DFT results

A vacancy of Se in zinc-blende ZnSe [F-43m] (charge 0) was studied in r2SCAN (remark: the vacancy's electrons may be shared out unevenly), where its average partial charge from Bader analysis of 3 zinc atoms 1.9 Å away from the defect center equals 0.56 e, its Bader charge on a single Zn atom at 3.0 Å from the defect centre equals 0.76 e, its average partial charge from Bader analysis of 6 selenium atoms 3.8 Å away from the defect center equals -0.80 e, its average partial charge from Bader analysis of 3 selenium atoms 3.9 Å away from the defect center equals -0.80 e and its average partial charge from Bader analysis of 3 selenium atoms 4.0 Å away from the defect center equals -0.79 e.

Zinc diffusion via vacancies in rhodium aluminide (RhAl) [Pm-3m, #221] (occupying the Al lattice site, associated with a missing Al atom) was studied in r2SCAN, where its net atomic charge of Zn from Bader analysis, lowest-energy state equals 0.45 e, its m_Zn, lowest-energy state equals 0 μB, its relaxation volume in the lowest-energy state equals -6.4 Å³, its closest Zn-Rh contact in the lowest-energy structure equals 2.59 Å and its closest Zn-Al contact in the lowest-energy structure equals 2.95 Å.

A surface Zn atom (bonded to 3 O, and to C of the adsorbate; 1.0 Å below the adsorbate-free surface's top heavy atom) beside reacted GaEt3 (split into C4H10Ga (on O) and C2H5 (on Zn)) on hydroxylated wurtzite ZnO(0001), with 5.6 bridging OH per nm² (coverage 0.92 per nm²) was studied in r2SCAN on r2SCAN+rVV10 geometries (remark: the slab has an unscreened polarization field; other products may be lower), where its Zn Bader charge (ground state) equals 1.09 e and its Bader atomic charge q(Zn) in the core-hole final state, hole charge counted equals 1.65 e.